DFT results

1. SiCl3OH adsorbed on Si-terminated Mo5Si3(110): rev-vdW-DF2 O-H bond length within the adsorbate 0.99 Å, O-Si bond length within the adsorbate 1.62 Å, longest Si-Cl bond length within the adsorbate 2.05 Å
2. CH3CHOH adsorbed on Mo(110) with an Br precoverage of 5.3 nm⁻², A = 1.12 nm²: rev-vdW-DF2 (remark: the layer rearranges into a higher form than its reference, and a lower one may exist) O-H bond length within the adsorbate 0.98 Å